{"formula": "Zn₂Au₁₀Ga₉Sb₉", "sg": "No. 143", "case": "long dopant–dopant distance", "xc": "r2SCAN", "electronic DOS in a window of about ±0.4 eV centered on the Fermi energy [states/eV per atom]": 0.342}
{"formula": "Nb₂W₂STe₇", "sg": "No. 156", "case": "neutral Liᵢ center, cell size N_atoms = 36", "xc": "vdW-DF3-opt2", "electronic DOS in a window of about ±0.4 eV centered on the Fermi energy [states/eV per atom]": 0.464}